Computed values

When the band of the antisymmetric Al-Cl stretch of Cl bonded to Al (mixed with the Al-O stretch of OH bonded to Al and Si; one mode per cell) at the reacting site after the step O-SiMe3* + AlCl3 → O-AlCl2* + SiMe3Cl (earlier: SiMe3(NMe2) binds at O-H and loses NMe2 as HNMe2) on hydroxylated α-cristobalite SiO₂(101) (single silanols, 4.9 OH/nm²) (in-plane cell area of 1.6 nm²) is calculated with r2SCAN+rVV10 (remark: the product may have lower forms; less sure, as it couples to atoms that were held), the band composition (share of the assigned motion) is 56 %.